Computed values

an adatom of Ti on free-standing monolayer MoS2 (2H) under 4% biaxial tension; r²SCAN+rVV10 (remark: not checked against measurements); binding energy of the free neutral atom to the sheet (positive if bound) 3.43 eV
nickel monoaluminide (NiAl) (Pm-3m, No. 221), unsupported nanowire of diameter 0.47 nm with its axis along [110], made, 6 atoms per repeat, as Al3Ni3; r²SCAN; fractional coordination loss 1 − ⟨Z⟩/Z_bulk of the ideal cut (neighbors within 2.97 Å) 57 %; fraction of atoms with CN < CN_bulk in the ideal bulk-truncated structure 100 %
4H-silicon carbide, gallium interstitial (Ga_{i}), in the lowest form on its migration path; r²SCAN (remark: a rival form or path lies close; not checked against measurements); lowest principal value of the elastic dipole tensor for q = +1, E_F = E_VBM (positive = expansive) 18.8 eV; middle of the three eigenvalues of the elastic dipole P, charge state q = +1, Fermi level pinned at the VBM, P > 0 for expansion 19.2 eV; elastic dipole tensor, max. principal value (q = +1, E_F at VBM, > 0 for expansion) 26.2 eV
diamond C(111):H surface (one H per top-layer C), band of the umbrella of CH3 bonded to Si (mixed with the bend of CH bonded to three C; 2 modes per cell) at the reacting site after the step C-H* + SiMe3(NMe2) → C-SiMe3* + HNMe2, 0.9 nm² cell; r²SCAN+rVV10 (remark: the product may have lower forms); intensity-weighted mean harmonic frequency 1269 cm⁻¹; harmonic wavenumber after deuteration (H → D) 995 cm⁻¹
SiCl4 on a Ge(100)-(2×1) slab whose dimers each hold one OH and one H, with all OH on the same side of the row, coverage 0.78 per nm², intact; rev-vdW-DF2//r²SCAN+rVV10 (remark: not checked against measurements; at best metastable, as a reacted form is lower in r2SCAN+rVV10); adsorbate binding energy E_b (more negative = stronger binding) -0.49 eV
aqueous cleavage of the Si-O bond of Si((CH2)3NH2)(OH)2-OSiH3 (a cluster model of a low-k film or a silane's monolayer) by HF with H3O⁺, 3 further explicit waters, etchant at 1 mol/L, its parts already together, associative path; ωB97M-V/SMD//B3LYP-D4 (remark: this method missed its lab check); complexation free energy at 25 °C (reactant complex minus separated reactants) -44.9 kJ/mol; G(TS1) − G(separated reactants) for Si–F formation at 25 °C -1.0 kJ/mol; ΔG for forming the first intermediate, an adduct, from the separate reactants at 25 °C -11.1 kJ/mol; G_rel of intermediate 2 (adduct, 25 °C, reference: reactants at infinite separation) -29.4 kJ/mol; Gibbs free energy change from the isolated reactants to transition state 3 (silicon–oxygen bond scission) at 25 °C -23.4 kJ/mol; Gibbs free energy of the product complex relative to the separated reactants at 25 °C -51.3 kJ/mol
zinc-blende Si0.5Ge0.5 (F-43m, No. 216), complex formed by a tin-on-germanium substitution and the hydrogen interstitial (Sn_{Ge}–H_{i}), an ordered alloy, charge -1, C3v symmetry, local vibrational mode: the 2nd highest of 4, a bend or wag of H across its bond to Si, 2-fold degenerate; PBEsol at r²SCAN's lattice (remark: the cell may be too small); vibrational wavenumber in the harmonic approximation using a cell with 64 sites and a single k point 759 cm⁻¹
a-Si2N2O (NH2: 1.7 nm⁻², OH: 3.4 nm⁻², NH: 3.4 nm⁻²), reaction Ru(tmm)(CO)3 → Ru(tmm)(CO)2* + CO (Ru(tmm)(CO)3 = tricarbonyl(trimethylenemethane)ruthenium), 1.18 nm² cell, gas at 10 Pa; transition-state theory on optB88-vdW//r²SCAN+rVV10 (remark: r2SCAN+rVV10 missed its lab check on sticking probabilities; its edge-sharing tetrahedra may be unusually reactive; one patch of a glass that a learned potential made; the slab has a lower form; with estimated vibrations); activation energy for reaction out of the adsorbed state from the Arrhenius equation at 250 °C 1.58 eV; log10[k(250 °C)/s⁻¹] for the adsorbed precursor state reacting -1.8; common logarithm of the rate coefficient for the reverse process (per second) at 250 °C 9.2; log10 of the reactive sticking coefficient at 250 °C -11.8
the gas-phase dissociative ionization e⁻ + AlH2(NH3) → AlH2⁺ + NH3 + 2 e⁻; CCSD(T)//ωB97X-D3(BJ) (remark: not checked against measurements); reaction threshold energy from thermochemistry at 0 K 8.08 eV
boron nitride (BN) (P6_3mc, No. 186), growth-type intrinsic stacking fault (I1) on (0001); PBEsol on r²SCAN geometries; electron potential-energy step across the fault, towards the cation face -0.046 eV
bare Cu(111), reaction SiH4 → SiH3* + H*, 0.88 nm² cell; RPBE//r²SCAN+rVV10 (remark: not checked against measurements); ΔE_rxn (separated reactants → adsorbed products) -0.06 eV
zinc blende Al0.83Sc0.17N doped with 8.33% Gd on the cation sites, stress-free, one quasi-random Al36Sc8Gd4N48 cell; r²SCAN+rVV10; V per cation 23.16 Å3